Computed values

- dissociation of adsorbed CH3OH into adsorbed CH2OH and H on Cl-precovered Ru(0001) (5.9 Cl atoms per nm²), 1.02 nm² of surface per periodic cell: harmonic transition-state theory on r²SCAN+rVV10//rev-vdW-DF2 (remark: the same calculation in rev-vdW-DF2 missed its lab check on clean surfaces' barriers) 200 °C forward rate constant, log10(k/s⁻¹) 3.9, 300 °C forward rate constant, log10(k/s⁻¹) 5.4, 400 °C forward rate constant, log10(k/s⁻¹) 6.4, log10 of the reverse rate coefficient in s⁻¹ per surface site at 300 °C, for unit coverages of the reacting species 7.3
- dissociation of adsorbed CH3OH into adsorbed CH3O and H on F-precovered Mo(321) (10.8 F atoms per nm²), 1.11 nm² of surface per periodic cell: harmonic transition-state theory on rev-vdW-DF2 (remark: this method missed its lab check on clean surfaces' barriers) 200 °C forward rate constant, log10(k/s⁻¹) 9.3, 300 °C forward rate constant, log10(k/s⁻¹) 10.1, 400 °C forward rate constant, log10(k/s⁻¹) 10.6, log10 of the reverse rate coefficient in s⁻¹ per surface site at 300 °C, for unit coverages of the reacting species 2.0
- dissociation of adsorbed C2H4 into 2 adsorbed CH2 on Ir(100): harmonic transition-state theory on optB88-vdW//rev-vdW-DF2 (remark: the same calculation in rev-vdW-DF2 missed its lab check on barriers) 200 °C forward rate constant, log10(k/s⁻¹) 1.0, 300 °C forward rate constant, log10(k/s⁻¹) 3.1, 400 °C forward rate constant, log10(k/s⁻¹) 4.6, log10 of the reverse rate coefficient in s⁻¹ per surface site at 300 °C, for unit coverages of the reacting species 2.8, log10 of the reaction probability per incident gas molecule at 300 °C -0.2
- Rh(acac)(CO)2(a) → Rh(CH3C(O)CHC(CH2)O)(CO)2(a) + H(a) over Rh(211) with 11.2 nm⁻² of preadsorbed B, 1.78 nm² cell, acac: acetylacetonate: harmonic transition-state theory on r²SCAN+rVV10//rev-vdW-DF2 (remark: the same calculation in rev-vdW-DF2 missed its lab check on clean surfaces' barriers; the surface itself rearranges; the slab's lower magnetic state isn't used; may be too fast, as any rise to the separated fragments isn't counted) 200 °C forward rate constant, log10(k/s⁻¹) 9.0, 300 °C forward rate constant, log10(k/s⁻¹) 9.5, 400 °C forward rate constant, log10(k/s⁻¹) 9.9
- I atom transfer from adsorbed AlHI to the Al-terminated NiAl(100) surface, leaving AlH*: harmonic transition-state theory on optB88-vdW//rev-vdW-DF2 (remark: the same calculation in rev-vdW-DF2 missed its lab check on barriers) 200 °C forward rate constant, log10(k/s⁻¹) 10.7, 300 °C forward rate constant, log10(k/s⁻¹) 10.9, 400 °C forward rate constant, log10(k/s⁻¹) 11.1, log10 of the reverse rate coefficient in s⁻¹ per surface site at 300 °C, for unit coverages of the reacting species 6.0
- the reaction cyclo[CH2CH2CH2CH2CH]* → cyclo[CH2CH2CH2CHCH]* + H* on Mo/Si-terminated tetragonal MoSi2(110): harmonic transition-state theory on r²SCAN+rVV10//rev-vdW-DF2 (remark: the same calculation in rev-vdW-DF2 missed its lab check on barriers; only an estimate, as no saddle converged) 200 °C forward rate constant, log10(k/s⁻¹) 7.7, 300 °C forward rate constant, log10(k/s⁻¹) 8.6, 400 °C forward rate constant, log10(k/s⁻¹) 9.2, log10 of the reverse rate coefficient in s⁻¹ per surface site at 300 °C, for unit coverages of the reacting species 7.1